Ga₅AlP₆ (space group No. 8) was studied in PBEsol, where its hole effective mass mh* harmonically averaged over directions equals 0.221 mₑ.
ZrWTi₂N₄ (space group No. 164) was studied in PBEsol, where its crystallographic density Dx equals 8.613 g/cc, its nearest-neighbor distance averaged over all atoms equals 2.153 Å, its lattice parameter along the a axis equals 2.930 Å, its c-axis lattice parameter equals 11.07 Å and its mean distance between the titanium site and the 6 closest atoms equals 2.134 Å.
cubic CaTiO₃ (space group No. 221) (external pressure of 3 GPa) was studied in PET-OMAD-S (machine-learned potential), where its wavenumber of the lowest-lying optical phonon at the Brillouin zone centre (negative if imaginary) equals -122.1 cm⁻¹.
Ti₃Hf₂C₂N₃ (space group No. 160) (ε_biax = +1.2% in the (0001) plane) was studied in PBE, where its lattice parameter along the a axis equals 3.171 Å, its c-axis lattice parameter equals 37.79 Å, its crystallographic density Dx equals 8.578 g/cc, its nearest-neighbor distance averaged over all atoms equals 2.203 Å, its minimum first-shell distance around Ti equals 2.162 Å and its longest Ti–X distance (X = first-shell neighbor) equals 2.217 Å.
Sc₃Y₂N₅ (space group No. 139) was studied in TPSS, where its calculated Eg equals 0.0 eV.
Cu₂ZrP₂ (space group No. 164) was studied in LDA, where its volume equals 15 Å³ per atom.
Within PBEsol, Ru3Co3Ni (space group R3m) (+1.5% uniaxial strain along [0001]) is found to have a lattice parameter along the a axis of 2.577 Å, a c-axis lattice parameter of 43.70 Å, a crystallographic density Dx of 10.68 g/cc, a nearest-neighbor distance averaged over all atoms of 2.510 Å, a minimum first-shell distance around Co of 2.446 Å and a longest Co–X distance (X = first-shell neighbor) of 2.600 Å.
Pb₃AsPO₈ (space group No. 160) (external pressure of 2 GPa) was studied in PET-OMat-S (machine-learned potential), where its volume equals 14 Å³ per atom.
Within PET-OMat-S (machine-learned potential), a sheet of Sb4S3SeTe2 (+4% uniaxial strain along a shortest lattice vector) is found to have a strain energy of 7.483 meV/atom and a σ2D (uniaxial, tensile positive) of 2.003 N/m.
Sr₂ZrTiO₆ (space group No. 123) was studied in r2SCAN, where its electron effective mass m* equals 0.68 mₑ.
Within r2SCAN, KScNb2O6 (space group P4/mmm) is found to have an electronic DOS in a window of about ±0.2 eV centered on the Fermi energy of 0.487 states/eV per atom.
Within PBE, Zr₃CN (space group No. 148) (remark: doubtful: it includes the strain energy of another functional's geometry) is found to have a formation energy of -1.1 eV per atom.
TaV₂CN₂ (space group No. 38) was studied in PBE, where its formation energy equals -0.8 eV per atom.
Within BLYP, Ti3Si (space group P42/n) (remark: doubtful: it includes the strain energy of another functional's geometry) is found to have a formation energy of -0.4 eV per atom.
wurtzite InSb (space group P63mc) was studied in PET-OMAD-S+D3(BJ) (machine-learned potential), where its Voigt–Reuss–Hill shear modulus equals 18.08 GPa, its VRH Young's modulus equals 47.44 GPa, its C11 equals 67.42 GPa, its C12 equals 32.38 GPa, its C13 equals 25.54 GPa and its C33 equals 77.15 GPa. In experiments on InSb (F-43m), the shear modulus is 23 GPa (isotropic average). In experiments on InSb (zincblende, F-43m), the Young's modulus is 61.9 GPa (isotropic polycrystal average).
Y2Sc3AlN6 (space group P3m1) was studied in PBEsol, where its crystallographic density Dx equals 4.999 g/cc, its nearest-neighbor distance averaged over all atoms equals 2.249 Å, its lattice parameter along the a axis equals 3.220 Å, its c-axis lattice parameter equals 15.68 Å and its mean distance between the aluminum site and the 6 closest atoms equals 2.166 Å.
Within PET-MAD-S 1.6 (machine-learned potential), LuScTa₂Se₈ (space group No. 8) is found to have a formation energy of -1.1 eV per atom.
Within MACE-MPA-0 (machine-learned potential), a sheet of WMoO6 (+1.2% uniaxial strain along a shortest lattice vector) is found to have a strain energy of 1.318 meV/atom and a σ2D (uniaxial, tensile positive) of 1.955 N/m.
GaBN₂ (space group No. 156) was studied in LDA, where its hole effective mass mh* harmonically averaged over directions equals 0.719 mₑ.
CdZn₂S₃ (space group No. 119) (ε_biax = -2% in the (001) plane) was studied in PBE, where its strain energy equals 4.174 meV/atom and its average in-plane stress (tensile positive) equals -1.526 GPa.
Ba₂Co₅Si₄ (space group No. 64) was studied in PBE, where its largest atomic spin magnetic moment equals 0.000 Bohr magnetons.
LiAuGa2 (space group Fm-3m) (on the lattice of LiIrGa2) was studied in LDA, where its electronic DOS in a window of about ±0.2 eV centered on the Fermi energy equals 0.209 states/eV per atom, its ⟨vF⟩ equals 10.63 10⁵ m/s, its C11 equals 161.9 GPa, its C12 equals 164.1 GPa and its C44 equals 70.17 GPa.
Ga₃NSb₂ (space group No. 71) (using the In₃NSb₂ cell parameters) was studied in LDA, where its electronic DOS in a window of about ±0.2 eV centered on the Fermi energy equals 0.357 states/eV per atom.
Within PBEsol, wurtzite AlP (using the GaP cell parameters) is found to have an electron effective mass m* of 0.32 mₑ.